Computed values

compound; system; theory; remark; energy change on moving the solute from a substitutional site in bulk Ru to the most stable segregation site [eV]
Ni at the Σ7 symmetric tilt grain boundary with [0001] tilt axis and (213̄0) boundary plane in hcp Ru; area per solute atom of 0.61 nm²; RPBE; the same calculation in r2SCAN missed its lab check; -0.49